Computed values

cadmium monoxide (CdO) [Fm-3m] | MVS | computed band gap: 0.4 eV [measured: optical gap 2.5 eV (direct)]
W3VS7Se [P3m1] | HSE06+D3(BJ) | density of states within about 0.4 eV of the Fermi level: 0.058 states/eV per atom | spin polarisation near the Fermi level: 11.63 % | largest spin moment on one atom: 1.113 μB